Computed values

cubic Sc2O3 (Ia-3), V_O center, charge +2, atom: Sc with 5 O at 1.96 to 2.09 Å, 2.3 Å from the defect; r2SCAN ΔSCF (remark: such values missed their lab check, which had only other elements); ΔEB(Sc 2p) relative to the same site in the perfect lattice: 0.41 eV; Sc 2p binding energy minus its site-averaged value in the defect-free lattice: 0.49 eV; initial-state contribution to the Sc 2p core-level shift relative to the same site in the perfect crystal: 0.45 eV; screening contribution to the Sc 2p binding-energy shift with respect to the corresponding site in the pristine crystal: -0.04 eV